Calculated properties

optB88-vdW//rev-vdW-DF2 predicts that the reaction cyclo[CH2CH2CH2CHCH2CH2CHCH]* → cod* + H* on Al-terminated θ-CuAl2(001) (cod: 1,5-cyclooctadiene) (remark: not checked against measurements) has a reaction energy (each species adsorbed separately) of 0.48 eV. r2SCAN+rVV10 predicts that the reaction CF3C2H4SH → C3H4F3S* + H* (by S-H scission, on the surface's metal atoms) on clean (100) surface of TiN (1.16 nm² cell) (remark: not checked against measurements) has a reaction energy (from the separated reactants to the adsorbed products) of -1.43 eV. r2SCAN+rVV10//rev-vdW-DF2 predicts that the elementary step W(CH3)Cl4* + H* → WCl4* + CH4* on W(110) (remark: this method puts whole depositions too far uphill) has a reaction energy (each species adsorbed separately) of 0.41 eV. optB88-vdW//rev-vdW-DF2 predicts that the reaction CH3NHCH* → CH3NHC* + H* on Rh(111) (remark: not checked against measurements) has a reaction energy (each species adsorbed separately) of -0.40 eV. RPBE//rev-vdW-DF2 predicts that the reaction Ti(N(CH3)2)4* → Ti(N(CH3)2)3* + N(CH3)2* on Si-terminated C54-TiSi2(111) (remark: this method puts whole depositions too far uphill) has a reaction energy (each species adsorbed separately) of -0.32 eV. RPBE//rev-vdW-DF2 gives (CH3)3CNH2* → (CH3)3CNH* + H* on the Si-terminated Mo3Si(110) surface (remark: not checked against measurements) a reaction energy (each species adsorbed separately) of 0.28 eV. RPBE//rev-vdW-DF2 predicts that dissociation of adsorbed MoF4 into MoF3* and F* on Si-terminated t-MoSi2(112) (tetragonal) (remark: this method puts whole depositions too far uphill) has a reaction energy (each species adsorbed separately) of -1.03 eV. RPBE//rev-vdW-DF2 predicts that the elementary step Mo(CO)6* + O* → Mo(CO)5* + CO2* on Mo(110) (remark: this method puts whole depositions too far uphill) has a reaction energy (each species adsorbed separately) of 0.73 eV.